With SevenNet-l3i5 (machine-learned potential), we obtain for ZrTiMo2N4 (space group Pmmm, no. 47) (remark: without LO-TO splitting) a highest-frequency Γ mode without LO–TO splitting of 513 1/cm.